First-principles data

r2SCAN run on Er2FeGa8 (space group P4/mmm, no. 123) finished: erbium 5d occupation number per atom = 2.5, band center ε_5d − EF of occupied Er states = -2.96 eV, iron 3d occupation number per atom = 6.9, band center ε_3d − EF of occupied Fe states = -2.32 eV, gallium 4s occupation number per atom = 1.1, band center ε_4s − EF of occupied Ga states = -6.46 eV
r²SCAN+rVV10 run on RbCdGeP2 (space group P-1, no. 2) finished: rubidium 4p occupation number per atom = 6.0, centroid of the occupied Rb 4p PDOS (E_VBM = 0) = -11.46 eV, cadmium 4d occupation number per atom = 10, centroid of the occupied Cd 4d PDOS (E_VBM = 0) = -8.54 eV, germanium 4s occupation number per atom = 1.3, centroid of the occupied Ge 4s PDOS (E_VBM = 0) = -9.14 eV